{"formula": "Br3CsMn", "sg": "R-3m", "xc": "r²SCAN+U+rVV10", "energy of formation [eV per atom]": -1.64}
{"formula": "Ru4Sc3Ti", "sg": "P4/mmm", "xc": "DFT (r2SCAN)", "energy of formation [eV per atom]": -0.64}